We ran DFT (PBEsol) on Co1 In3 Lu2 (#194) (ε_[0001] = +2.4%, uniaxial) and found that its magnetic moment per atom is 0.04 μ_B/atom. When RuCo (R-3m) is calculated with DFT (PBEsol), the magnetic moment per atom is 0.00 μ_B/atom. When Nd2 O2 Se1 (#164) is calculated with r2SCAN meta-GGA, the magnetic moment per atom is 1.20 μ_B/atom. When Ba3ZrRuSnO9 (Amm2) is calculated with DFT (PBE), the magnetic moment per atom is 0.14 μ_B/atom. When F6 K1 Na1 V1 (#216) (biaxially strained by +2% in the (001) plane) is calculated with DFT (PBE), the magnetic moment per atom is 0.11 μ_B/atom. When Ni5 Sc1 (#191) (ε_[0001] = -2.4%, uniaxial) is calculated with DFT (PBEsol), the magnetic moment per atom is 0.26 μ_B/atom. When CrSe2 (P-3m1) (-1.5% biaxial strain in the (0001) plane) is calculated with DFT-LDA, the magnetic moment per atom is 0.70 μ_B/atom. When O9 Ru1 Sr3 Ti1 Zr1 (#156) (ε_[0001] = -0.8%, uniaxial) is calculated with r2SCAN meta-GGA, the magnetic moment per atom is 0.13 μ_B/atom. We ran DFT (PBEsol) on Ni7 Pd1 (#12) and found that its magnetic moment per atom is 0.60 μ_B/atom. When Mn2 Pt1 (#71) (lattice fixed to that of PtNi₂) is calculated with DFT-LDA, the magnetic moment per atom is 0.00 μ_B/atom. We ran RPBE on O8 Ta1 V2 W1 (#35) (remark: not the ground state) and found that its magnetic moment per atom is 0.25 μ_B/atom. We ran DFT (PBEsol) on Ba1 Fe2 Hf1 O6 (#146) and found that its magnetic moment per atom is 0.00 μ_B/atom. We ran DFT (PBE) on RuCoNi (P3m1) and found that its magnetic moment per atom is 0.57 μ_B/atom. When NaCl-type NdS (biaxially strained by +2% in the (001) plane) is calculated with DFT (PBEsol), the magnetic moment per atom is 1.86 μ_B/atom. We ran r2SCAN meta-GGA on Ca1 O8 V4 (#166) and found that its magnetic moment per atom is 0.46 μ_B/atom. We ran DFT (PBE) on Ba2FeTaO6 (Fm-3m) and found that its magnetic moment per atom is 0.50 μ_B/atom.